DFT results

Crystal & Symmetry & Method & Calculated band gap, with any spin-orbit shift, less the depth of the self-trapped electron's level [eV] \\
\hline
wolframite-type InVO$_{4}$ & P2/c & derived from HSE06, and from the study of self-trapping (r2SCAN, with the carrier's self-interaction removed), with any spin-orbit correction & 2.54 \\